Simulation summary

r²SCAN gives Cu2TiSn (space group P63/mmc) a states at the Fermi level of 0.32 per eV per atom.
r²SCAN gives Y2Ir4CuSi3 (space group P-4m2) an electrons per atom (filled shells, Si 3p) of 2.8 and a band centre from the Fermi level (filled shells, Si 3p) of -4.46 eV.
r²SCAN predicts that HfZr₆In₅ (space group P2/m, no. 10) has an energy of formation of -0.35 eV/atom.
r²SCAN gives Sr₂Pt₃AuSb₄ (space group P4̄m2, no. 115) a mean Bader charge (Sr) of 1.46 e, a mean Bader charge (Pt) of -1.10 e, a mean Bader charge (Au) of -0.66 e and a mean Bader charge (Sb) of 0.26 e.
r²SCAN predicts that EuNi6S8 (space group R-3) has a net moment of 0.33 μB/atom.
r²SCAN gives La₂RhAg (space group R3̄m, no. 166) a field gradient Vzz (Ag) of -0.02 ×10²¹ V/m².
HSE gives LiCaAl3N4 (space group I41/a) a calculated band gap of 4.26 eV.
r²SCAN predicts that Mo₃NiB₃ (space group Cmcm, no. 63) has a field gradient Vzz (Ni) of 2.37 ×10²¹ V/m², a field gradient's asymmetry (Ni) of 0.98, a quadrupole coupling size (Ni) of 9.27 MHz and a highest NQR line (Ni) of 5.33 MHz.
r²SCAN+rVV10 gives Rb₂Na₂ZrTe₄ (space group C222, no. 21) an energy above hull of 60 meV/atom, a cohesive energy of 3.34 eV/atom, a density of 3.69 g/cm³ and a formation energy with spin-orbit coupling of -1.119 eV/atom.
r²SCAN gives CaNpTcO₆ (space group P3̄1c, no. 163) a sizes of spin moments (with spin-orbit coupling, Np) of 1.18 μB, a sizes of spin moments (with spin-orbit coupling, Tc) of 1.56 μB and a net spin moment (with spin-orbit coupling) of 3.92 μB per formula unit.
r²SCAN predicts that Y₃Ag₂Zn (space group P4/mmm, no. 123) has a states at the Fermi level per eV per atom of its element (Y 4d) of 0.86, a states at the Fermi level per eV per atom of its element (Ag 4d) of 0.049 and a states at the Fermi level per eV per atom of its element (Zn 3d) of 0.017.
r²SCAN+rVV10 shifted to the HSE06 gap gives C₁₃H₂₀O₄ (space group C2, no. 5) an onset of direct absorption at 1 per μm of 6.63 eV, a calculated onset above band gap of 0.04 eV, an onset of direct absorption at 10 per μm of 7.48 eV, a direct absorption at 589 nm of 0.00 per μm and an efficiency of an ideal solar cell 0.5 μm thick by direct absorption of 0.0 %.